[transition-state theory on PBEsol] single Cu adatom at a B-type step on Cu(111) with Ti in every other edge site (remark: the same calculation in r2SCAN+rVV10 missed its lab check on barriers; the added element's arrangement is assumed; the prefactor is assumed, and may be tenfold off; only a scale, as the barrier is under 3 kT): kex,down per path (T = 25 °C) = 4.6e+11 s⁻¹, kex,down per path (T = 100 °C) = 6.2e+11 s⁻¹, kex,down per path (T = 250 °C) = 8.8e+11 s⁻¹, kex,down per path (T = 400 °C) = 1.1e+12 s⁻¹